{"formula": "LuScSi2O7", "sg": "No. 5", "case": "ε_biax = +3% in the (001) plane", "xc": "DFT-PBEsol", "volume [Å³/atom]": 12.2}